Simulation summary

* LiO (No. 187), neutral lithium-site vacancy ($\mathrm{V_{Li}}$) (site 2 of 2), O-rich limit, 48-atom supercell: r2SCAN meta-GGA defect formation energy 0.68 eV